Calculated properties

| Formula | Space group | Functional | Remark | Lowest photon energy with direct absorption coefficient α_dir ≥ 1 μm⁻¹ [eV] | Calculated onset energy in excess of the band gap E_g [eV] | Lowest photon energy with direct absorption coefficient α_dir ≥ 10 μm⁻¹ [eV] | Direct absorption coefficient at 589 nm [per μm] | Ideal solar cell efficiency η (thickness L = 0.5 μm, direct absorption) [%] |
|---|---|---|---|---|---|---|---|---|
| O4Tl3V | Imm2 | r2SCAN shifted to the HSE06 gap | - | 3.58 | 0.21 | 3.79 | 0.00 | 0.9 |
| C18H34N4O10U | P-1 | r2SCAN+rVV10 shifted to the HSE06 gap | - | 3.66 | 0.01 | 3.76 | 0.00 | 0.7 |
| tetragonal NaNbO3 | P4/mbm | r2SCAN shifted to the HSE06 gap | - | 3.83 | 0.82 | 3.95 | 0.00 | 0.3 |
| Au2O16S4Sr | C2/c | r2SCAN shifted to the HSE06 gap | - | 3.73 | 0.22 | 4.10 | 0.00 | 0.5 |
| Na3Ho2BiO6 | C2/m | r2SCAN shifted to the HSE06 gap | 4f levels left out | 4.46 | 0.05 | 4.48 | 0.00 | 0.0 |
| Ag2BaF8 | I-4 | r2SCAN shifted to the HSE06 gap | - | 3.99 | 0.04 | 4.17 | 0.00 | 0.0 |
| RbLiPbCl4 | P21/m | r2SCAN shifted to the HSE06 gap + spin-orbit coupling | - | 4.39 | 0.03 | 4.41 | 0.00 | 0.0 |
| AlInS3 | P6_1 | r2SCAN shifted to the HSE06 gap | - | 3.59 | 0.15 | 3.94 | 0.00 | 0.9 |
| Mg2PaS6Y | R3 | r2SCAN shifted to the HSE06 gap | - | 3.26 | 0.06 | 3.53 | 0.00 | 2.3 |
| BaCu2Ge3O9·H2O | Cmcm | r2SCAN shifted to the HSE06 gap | - | 3.78 | 0.04 | 4.93 | 0.00 | 0.3 |
| Br6InSn2Tl | R3 | r2SCAN+rVV10 shifted to the HSE06 gap | - | 3.49 | 0.19 | 3.63 | 0.00 | 1.2 |
| Br8Li2Sn3 | C2/m | r2SCAN+rVV10 shifted to the HSE06 gap | - | 3.43 | 0.28 | 3.82 | 0.00 | 2.0 |